{"compound": "β-Si3N4(0001) (6.0 NH2/nm², 6.0 NH/nm²)", "system": "C atom (in C4H12NSi; bonded to 3 H and N; one of 2 alike) of the adsorbed product of the step N-H* + SiMe2(NMe2)2 → N-SiMe2(NMe2)* + HNMe2, coverage 0.67 per nm²", "method": "PBEsol ΔSCF on r2SCAN+rVV10 geometries", "remark": "not checked against measurements; the product may have lower forms", "core-level C 1s binding-energy shift (relative to C bonded to 3 H and N in gaseous SiMe2(NMe2)2) [eV]": -1.04}